gas-phase dissociation of rearranged Co(SiH$_3$)(CO)$_3$⁺ into Co(CO)$_3$⁺ + SiH$_3$
functional: ωB97M-V//ωB97X-D3(BJ)
remark: not checked against measurements; unsure, as CCSD(T) disagrees; the double hybrid and the other functionals disagree
dissociation energy at 0 K: 1.72 eV

HfSiO4 (I41/amd), P on O's site, in the growth that favours it most, with chemical potentials relative to the elements of 0 eV for P and -4.3 eV for O
functional: r2SCAN with HSE06 band edges
remark: an unsure finite-size correction; not checked against measurements
formation energy E$_f$ of the defect with charge +7 for a Fermi level at the top of the valence band: -12.10 eV

4H-SiC, germanium–vacancy defect pair (Ge$_\text{Si}$–Va$_\text{C}$), on the hexagonal site of Si and the quasi-cubic site of C, net spin 1 μB at charge +1 and 0 μB at charge 0
functional: r2SCAN meta-GGA
remark: this method missed its lab check
(0/+) CTL above the VBM: 1.41 eV
(0/+) CTL below the CBM: 1.20 eV

clean Ru(0001) surface, loss peak (mostly the C-H stretch of CH3 bonded to Ru and Si) in the infrared difference spectrum (after less before, reacting groups only, field normal to the surface, 20 cm-1 line width) of the step Cl* + SiMe3* → SiMe3Cl (earlier: SiMe3Cl dissociates at its bond to Cl), 1.0 nm² cell
functional: r2SCAN+rVV10
remark: such values missed their lab check in r2SCAN+rVV10; the product may have lower forms
wave number (harmonic): 3022 1/cm

a single W adatom on Cu(111) with Mn in a quarter of its top layer
functional: DFT (PBEsol)
remark: the same calculation in r2SCAN+rVV10 missed its lab check on metal adatoms; functionals disagree on its spin; the added element's arrangement is assumed
adsorption energy relative to the free atom (negative = bound): -5.386 eV

Al transport along the Σ11 (113)/[1$\bar{1}$0] symmetric tilt grain boundary in face-centred cubic Rh
functional: DFT (PBEsol)
remark: the same calculation in r2SCAN missed its lab check
E$_{seg}$ relative to the most stable bulk Rh site (negative = bound): -0.13 eV

wurtzite AlN (P6$_3$mc, hexagonal), substitutional strontium on the aluminum site, net spin 2 μB at charge +1 and 1 μB at charge 0
functional: HISS
remark: such barriers missed their lab check, and real ones can be far lower
Marcus activation energy for hole capture by the defect in charge state 0: 0.02 eV

In-Ga-O in the amorphous phase (In:Ga at. ratio 1:5), O atom (bonded to 4 Ga; 3.13 Å from the defect) at an O vacancy holding two H (charge +2; as one H on metal and a hydroxyl; the missing O was bonded to 3 Ga; nearest metals Ga at 1.9 Å, Ga at 1.9 Å, Ga at 3.1 Å, Ga at 3.8 Å and Ga at 3.9 Å)
functional: LAK on r2SCAN geometries
remark: such values missed their lab check; a learned potential made the glass
¹⁷O C_Q: -2.14 MHz

a single H adatom on Ag(110)
functional: DFT (PBEsol)
remark: the same calculation in r2SCAN+rVV10 missed its lab check on barriers
activation energy for adatom hopping along the easiest direction: 0.134 eV

w-AlN:(Si,C) with Si substituting 8.33% of cations and C substituting 8.33% of anions, stress-free, one quasi-random Al44Si4C4N44 cell
functional: HSE06 on r2SCAN+rVV10 geometries
remark: this method missed its lab check
calculated band-gap energy (counting any defect levels): 4.9 eV

Si$_{0.5}$Ge$_{0.5}$(100)-(2×1) with the dangling bond of every dimer atom saturated by one H, reacted C2H2 (inserted into a surface Ge-Si bond), coverage 0.82 per nm²
functional: r2SCAN on r2SCAN+rVV10 geometries
remark: one random arrangement of the alloy; other products may be lower
vacuum level with the adsorbate relative to that of the adsorbate-free surface: -0.19 eV

corundum (Al$_2$O$_3$), substitutional niobium on the aluminum site, charge +1, spin 1/2, about C1 symmetry, nucleus: Al with 6 O at 1.84 to 1.98 Å, 3.29 Å from the atom with the most spin
functional: DD-PBE0 on HSE06 geometries
e²qQ/h of ²⁷Al: 2.36 MHz
net unpaired spin inside the atomic Voronoi polyhedron: 0.004 electrons